DFT results

crystal; theory; remark; result
tetragonal NbAs(103) deposited on rhombohedral NdAlO3(11-20); r2SCAN+rVV10; this method failed a lab check: work of separation; work of separation 0.874 J/m²
cubic YMg(100) deposited on bcc W(110), fit 2; r2SCAN+rVV10; -; "work of separation 3.14 J/m²; shortest distance across 2.88 Å; contact potential -1.94 eV"
orthorhombic ScGe(010) deposited on orthorhombic Zn2SnO4(001) [spinel (100)]; r2SCAN+rVV10; this method failed a lab check: work of separation; work of separation 2.29 J/m²
orthorhombic SrCO3(100) deposited on palmierite-type Ba3V2O8(0001), fit 2; r2SCAN+rVV10; -; "work of separation 0.494 J/m²; shortest distance across 2.60 Å; interface dipole 1.33 eV"
cubic Ir(111) deposited on cubic BaS(100); r2SCAN+rVV10; this method failed a lab check: work of separation; work of separation 1.22 J/m²
cubic LaPb3(100) deposited on cubic LaTe(100); r2SCAN+rVV10; -; "work of separation 1.06 J/m²; shortest distance across 3.27 Å; contact potential 1.38 eV"
fcc Pt(100) deposited on tetragonal TlInSe2(110); r2SCAN+rVV10; this method failed a lab check: work of separation; work of separation 1.61 J/m²
D03 LaMg3(110) deposited on bcc W(110), fit 2; r2SCAN+rVV10; -; "work of separation 2.87 J/m²; shortest distance across 2.75 Å; contact potential -1.45 eV"
cubic Gd2O3(110) deposited on c-BN(110); r2SCAN+rVV10; -; "work of separation 1.79 J/m²; shortest distance across 1.48 Å; interface dipole -3.12 eV"
fcc Al(110) deposited on cubic K2PdCl6(110); r2SCAN+rVV10; this method failed a lab check: work of separation; work of separation 1.33 J/m²
fcc Pd(100) deposited on tetragonal Sr2TiO4(001); r2SCAN+rVV10; this method failed a lab check: work of separation; work of separation 1.33 J/m²
rock-salt ErAs(100) deposited on cubic ZrMo2(100); r2SCAN+rVV10; -; "work of separation 2.27 J/m²; shortest distance across 2.49 Å; contact potential 0.260 eV"
cubic ZrB12(110) deposited on pyrochlore La2Zr2O7(110); r2SCAN+rVV10; this method failed a lab check: work of separation; work of separation 1.67 J/m²
orthorhombic Ru2Si(010) deposited on fcc Cu(110), fit 2; r2SCAN+rVV10; -; "work of separation 3.38 J/m²; shortest distance across 2.35 Å; contact potential 0.386 eV"
trigonal SrMg2Sb2(0001) deposited on cubic InP(110); r2SCAN+rVV10; -; "work of separation 0.802 J/m²; shortest distance across 2.48 Å; interface dipole -0.920 eV"
P63/m PrBr3(10-10) on R-3m TlSbTe2(01-12), fit 2; r2SCAN+rVV10; -; "work of separation 0.423 J/m²; shortest distance across 3.41 Å; interface dipole 0.386 eV"
Nb(110)/polar orthorhombic hafnia-type HfO2(110) stack; r2SCAN+rVV10; this method failed a lab check: a work of adhesion's change between two substrates; "work of separation 2.13 J/m²; work of adhesion (at most twice the metal's surface energy) 2.13 J/m²; contact angle 98.0 degrees"
cubic YIr2(110) deposited on TiSi2(021) [Cmcm]; r2SCAN+rVV10; -; "work of separation 4.43 J/m²; shortest distance across 2.29 Å; contact potential -0.312 eV"
orthorhombic Ag5SbS4(010) deposited on hexagonal BaAgP(11-20); r2SCAN+rVV10; -; "work of separation 1.14 J/m²; shortest distance across 2.12 Å; interface dipole 1.69 eV"
antifluorite Mg2Si(110) deposited on hexagonal BeO(11-20), fit 2; r2SCAN+rVV10; -; "work of separation 0.395 J/m²; shortest distance across 2.30 Å; interface dipole 0.821 eV"
tetragonal Sn(100) deposited on hexagonal YB2(10-11), fit 4; r2SCAN+rVV10; -; "work of separation 1.84 J/m²; shortest distance across 2.33 Å; contact potential 0.936 eV"
hexagonal MoS2(0001) deposited on orthorhombic PtF4(110), fit 3; r2SCAN+rVV10; -; "work of separation 0.360 J/m²; shortest distance across 2.76 Å; interface dipole -2.58 eV"
cubic InSb(110) deposited on cubic Si(100), fit 2; r2SCAN+rVV10; -; "work of separation 1.55 J/m²; shortest distance across 2.54 Å; interface dipole -0.658 eV"
trigonal La2O3(0001) deposited on rhombohedral KLaTe2(10-14); r2SCAN+rVV10; -; "work of separation 0.872 J/m²; shortest distance across 2.15 Å; interface dipole -0.652 eV"